Calculated properties

Formula; Symmetry; Case; Method; Remark; Result
Cu3As2O8; P-1; -; r2SCAN; not the ground state; "length of lattice vector a 5.042 Å; unit-cell edge length b 5.482 Å; lattice parameter c 6.348 Å"
Tl₂HgSiTe₄; No. 121; Hᵢ⁰, 32-atom supercell, referenced to the pure elements; HSE06; doubtful: it includes the strain energy of another functional's geometry; formation energy 0.98 eV
Ca₃Mg₂In₃; No. 71; -; PET-OMat-S (machine-learned potential); -; formation energy -0.32 eV/atom
PtNi₃Al₄; No. 139; (100) surface plane, film thickness 8.2 Å; HISS; -; vacuum work function 4.89 eV
Ag₄SnSe₅; No. 87; (001) surface plane, film thickness 5.5 Å; PBEsol; -; vacuum work function 5.36 eV
CsInBr₃; No. 148; -; HISS; -; "computed width of the largest electronic gap close to EF 1.635 eV; computed energy separation between the highest filled and lowest empty states 1.635 eV"
Sr2FeNbO6; P21/c; -; r2SCAN; not the ground state; maximum site-projected spin moment 4.123 μ_B
ZrPt₅As; No. 123; V_Zr⁰, 28-atom supercell, referenced to the pure elements; HSE06; doubtful: it includes the strain energy of another functional's geometry; formation energy 4.04 eV
CoCu7; P2/m; Fe substituting for Cu (site 4 of 5), 1 in 28; vdW-DF-cx; doubtful: it includes the strain energy of another functional's geometry; substitutional energy 0.18 eV
CrCuMn2O4F4; Immm; -; HSEsol; doubtful: it includes the strain energy of another functional's geometry; CuMnO₂F₂–CrMnO₂F₂ mixing energy (Cmmm endmembers as reference) 14.44 meV/atom
Mg₂LaZn₂; No. 139; -; r2SCAN; -; V/N 23.0 Å3/atom
Au4Ag2Li3; C2/m; -; HSE06; -; V/N 16.5 Å3/atom
Ba₄BiTeO; No. 63; V_Ba⁰ (13-fold site), 28-atom supercell, referenced to the pure elements; HSE06; doubtful: it includes the strain energy of another functional's geometry; formation energy 0.34 eV
BaIrGaO₆; No. 149; -; r2SCAN; -; "length of lattice vector a 5.206 Å; lattice parameter c 5.630 Å"
CrTi₂ZrN₄; No. 123; Sn_Zr, sublattice concentration 1/4; HSE06; -; maximum site-projected spin moment 2.679 μ_B
Ti₂PtSi₂; No. 127; (100) surface plane, film thickness 6.2 Å; PBEsol; -; computed VBM–CBM gap 0.00 eV
TiP₂O₆F₂; No. 164; ultrathin sheet, thickness 1 layer; mTASK; -; ionization potential 8.09 eV
Pt6Cu5As; Immm; (001) surface, 5.9 Å film; HSE06; -; vacuum work function 5.18 eV
MnCrAl₂B₂; No. 12; -; HSE06; -; "electronic DOS in a window of about ±0.4 eV centered on the Fermi energy 0.337 states/eV per atom; MnAlB–CrAlB mixing energy (Cmmm endmembers as reference) 1.954 meV/atom"
Ir₂Rh; No. 71; (001) surface plane, film thickness 8.1 Å; v2-sregTM; -; electronic DOS in a window of about ±0.2 eV centered on the Fermi energy 1.343 states/eV per atom
tantalum diboride; No. 141; (100) surface plane, film thickness 9.5 Å; r2SCAN+rVV10; -; surface energy σ 2.83 J/m2
La₂PoH₄; No. 166; -; HSEsol; -; "computed width of the largest electronic gap close to EF 2.056 eV; computed energy separation between the highest filled and lowest empty states 2.056 eV"
orthorhombic copper germanate; No. 51; Pt_Ge, sublattice concentration 1/8; PBEsol+DMFT; not the ground state; "largest long-lived d-shell local moment in the paramagnetic state 0.865 μ_B; largest instantaneous d-electron local moment 0.944 μ_B"
Hf₂Ti₂CrN₄; No. 8; -; HSE06; doubtful: it includes the strain energy of another functional's geometry; formation energy -1.42 eV/atom